DFT results

the reaction CH3OH* → CH3* + OH* on Ru(0001) precovered with 1.9 (EtCp) per nm², 1.59 nm² cell by harmonic transition-state theory on optB88-vdW//rev-vdW-DF2 (remark: the same calculation in rev-vdW-DF2 missed its lab check on clean surfaces' barriers; a structure isn't fully relaxed) → decadic logarithm of the forward rate coefficient in s⁻¹ at 200 °C -0.6, decadic logarithm of the forward rate coefficient in s⁻¹ at 300 °C 1.8, decadic logarithm of the forward rate coefficient in s⁻¹ at 400 °C 3.6, common logarithm of the rate constant of the back reaction in s⁻¹ per site, at 300 °C and unit coverages -4.1, log10 of the unblocked reaction probability per gas-surface encounter at 300 °C (no blocking by the layer) -8.2
cyclo[C(CCH3)CHCHCHCH](a) → cyclo[C(CCH3)CCHCHCH](a) + H(a) step on a CoSi2(111) slab with Si termination by harmonic transition-state theory on RPBE//rev-vdW-DF2 → decadic logarithm of the forward rate coefficient in s⁻¹ at 200 °C 10.7, decadic logarithm of the forward rate coefficient in s⁻¹ at 300 °C 11.2, decadic logarithm of the forward rate coefficient in s⁻¹ at 400 °C 11.6, common logarithm of the rate constant of the back reaction in s⁻¹ per site, at 300 °C and unit coverages 10.0
splitting of adsorbed CO into carbon and oxygen adatoms on the (111) surface of rhodium precovered with 6.0 CO per square nanometer, simulation cell of 1.01 nm² in the surface plane by harmonic transition-state theory on r2SCAN+rVV10//rev-vdW-DF2 (remark: the same calculation in rev-vdW-DF2 missed its lab check on clean surfaces' barriers; the slab's lower magnetic state isn't used) → decadic logarithm of the forward rate coefficient in s⁻¹ at 200 °C -19.5, decadic logarithm of the forward rate coefficient in s⁻¹ at 300 °C -14.0, decadic logarithm of the forward rate coefficient in s⁻¹ at 400 °C -10.2, common logarithm of the rate constant of the back reaction in s⁻¹ per site, at 300 °C and unit coverages -2.0, log10 of the unblocked reaction probability per gas-surface encounter at 300 °C (no blocking by the layer) -11.9
the reaction CH3C(N)CHO* + O* → CH3C(N)CO* + OH* on Cu(111) by harmonic transition-state theory on RPBE//rev-vdW-DF2 → log10 of the forward rate constant in site⁻¹ s⁻¹ at 200 °C and unit coverages 5.0, log10 of the forward rate constant in site⁻¹ s⁻¹ at 300 °C and unit coverages 6.7, log10 of the forward rate constant in site⁻¹ s⁻¹ at 400 °C and unit coverages 7.9, common logarithm of the rate constant of the back reaction in s⁻¹ per site, at 300 °C and unit coverages 6.6